DFT results

* β-Si₃N₄(0001) functionalized with NH₂ at 6.0/nm² and NH at 6.0/nm², band of the bend of NH bonded to two Si (the lower in wavenumber of 2 such; 3 modes per cell) at the reacting site before the step N-H* + HfBr4 → N-HfBr3* + HBr, 1.5 nm² supercell: r2SCAN+rVV10 (remark: not checked against measurements) IR intensity per cell with the field normal to the surface 1.6 km/mol
* structural model 3 of SiO₂ on (001)-oriented Si, added N atom (bonded to 1 H at 1.01 Å and 2 Si at 1.68 to 1.71 Å; 1.1 Å into the Si from the interface) at a regular Si-Si bond with added NH (charge 0; 1.2 Å into the Si from the interface) in a stack: PBEsol ΔSCF on HSE06 geometries (remark: atoms' shifts narrowly missed their lab check; one small model of the interface) N 1s peak position in binding energy (zero at the Si VBM, one-point experimental calibration) 397.45 eV
* first intermediate in the aqueous cleavage of the Si-O bond of SiF3-OH by H2PO4⁻, 3 further explicit waters, etchant at 1 mol/L, associative path; at this point: adduct: B3LYP-D4/C-PCM silicon–oxygen separation along the bond to the leaving group 1.660 Å
* Nb₂O₅ in the amorphous state, reaction Nb-O + H2 → Nb-H + H-O of one molecule with one Nb-O bond, for cleavage of one 1.88 Å bond chosen for its low transition- and final-state energies, with attack on Nb bound to 5 O and the leaving O bridging 2 Nb at 99°: r2SCAN+rVV10 (remark: barely checked against measurements; a learned potential made the glass; probably about 0.2 eV too low, to judge by coupled cluster on molecules; the search is unsure in glasses with a metal; reducing the cations instead may be far more favourable; the attacked bond doesn't fully break) ΔE‡ (relative to the separated gas molecule and glass) 0.97 eV, activation energy relative to the molecule's lowest-energy state next to the bond 0.50 eV
* monoclinic ZrO₂ (P21/c) with Mg on 3.12% of its metal sites, 1.56% of its O sites vacant as charge compensation and an extra 1.56% vacant without it, 0 GPa, Zr₃₁MgO₆₂ quasirandom supercell, single configuration: HSE06 on r2SCAN+rVV10 geometries (remark: not checked against measurements) HOMO energy relative to the polar Pca2_1 phase, anion-aligned -0.13 eV, ΔE_C relative to the polar Pca21 phase (aligned at the anions) -0.08 eV
* HfO₂:Be (Pca2₁, 3.12% cation-site substitution, 1.56% of O sites vacant for charge balance), (001) layer under equibiaxial strain of +2%, one Hf₃₁BeO₆₃ special quasi-random cell, domain-wall-free switching through Pbcm with oxygen displaced across the cation layers: DFT (LDA) (remark: not checked against measurements) energy barrier for polarization reversal 155.0 meV per formula unit, ΔE between final and initial polarization states, E_final − E_initial, with dopants kept on their original sites 15.8 meV per formula unit, half the switched polarization along c 70.7 μC cm⁻²
* SnO₂:Pb (P42/mnm, 2.08% of Sn sites, [Pb] = 5.7×10²⁰ cm⁻³), without spin-orbit coupling, periodic arrangement of neutral dopant atoms, undoped bulk r2SCAN cell dimensions: LAK on r2SCAN geometries (remark: not checked against measurements) Ω_cell × rms electron–dopant matrix element M_kk′ for k and k′ 0.57 Å⁻¹ apart at 1.07 eV from the band edge 210 eV Å³
* monoclinic HfO₂, La_Hf-Zr_Hf complex, M_tot = 3 μ_B at q = +2, M_tot = 2 μ_B at q = +1: DD-r2SCAN (remark: such values missed their lab check) photon energy of vertical emission on electron capture at charge +2, if radiative 4.48 eV
* adsorbed Co monomer on a pseudomorphic Pd double layer on Mo(110): transition-state theory on r2SCAN+rVV10 (remark: not checked against measurements; probably depends on the cell's size; the added element's arrangement is assumed; the prefactor is assumed, and may be tenfold off) adatom-surface atom exchange rate per path at 25 °C 13 s⁻¹, adatom-surface atom exchange rate per path at 100 °C 2600 s⁻¹, adatom-surface atom exchange rate per path at 250 °C 1.1e+06 s⁻¹, adatom-surface atom exchange rate per path at 400 °C 3.2e+07 s⁻¹
* W_Te in free-standing monolayer 2H-MoTe₂: hybrid DFT (HSE06) (remark: such values missed their lab check) (0/-1) CTL above the VBM 1.09 eV, (0/-1) CTL below the CBM 0.48 eV, defect level ε(0/-1) with respect to the vacuum level -4.13 eV
* Ir in Fm3̄m, tungsten impurity atom on the (111) facet, W substituting for a surface-layer Ir atom at the foot of the close-packed B-type step (triangular microfacet) on unreconstructed vicinal (332), terrace width 12.5 Å, one W per 8.1 Å of step: DFT-PBEsol W magnetic moment 0.0 Bohr magnetons
* TaN in P6̄m2, vacancy-mediated sodium diffusion, replacing tantalum, with a tantalum-site vacancy as its partner: RPBE on r2SCAN geometries (remark: not checked against measurements; a structure wasn't relaxed in its final electronic state) E_b(solute–vacancy), with E_b > 0 for attraction 0.85 eV